Computed values

tetragonal PbSe2 (I4/mcm, no. 140) / DFT-LDA / formation energy per atom -0.36 eV/atom
tetragonal Zn2CdAl2 (I4/mmm, no. 139) / HSE / lowest optical-branch frequency at the BZ center (negative for an imaginary mode) 52.75 1/cm
hexagonal Ni3Si (P63/mmc, no. 194) / GGA-PBEsol / volume per atom 10.4 Å³ per atom
monoclinic InGeS3 (C2/m, no. 12), -3% biaxial strain in the (001) plane, other dimensions held / DFT-LDA / computed E_g^dir 1.104 eV
rhombohedral BeZn4SSe4 (R3m, no. 160) / HSE / computed energy gap 2.72 eV
orthorhombic TiRuC (Pmn21, no. 31) / PET-OMAD-S (machine-learned potential) / volume per atom 11.7 Å³ per atom
monoclinic MoSnO2 (C2/m, no. 12) / rVV10 / formation energy per atom -1.32 eV/atom
triclinic MgTl2SeSTe2 (P1, no. 1) / r²SCAN (remark: doubtful) / low-frequency dielectric constant 15.2
rhombohedral ordered Ge1.5Si1.5C (R3m, no. 160) / DFT-LDA / formation energy per atom 0.46 eV/atom
tetragonal RuPdGa2 (P4/mmm, no. 123) / MS1 (remark: doubtful) / mean Fermi velocity ⟨v_F⟩ 5.572 10⁵ m/s
Ca4LaY3Zn4 (Cm) / r²SCAN / avg. distance from La to its 4 NNs 3.149 angstrom / avg. distance from Y to its 4 NNs 3.032 angstrom
tetragonal Ca2AgGa (P4/mmm, no. 123) / r2SCAN+SOC / N(E) within ~0.2 eV of E_F 0.603 states/eV per atom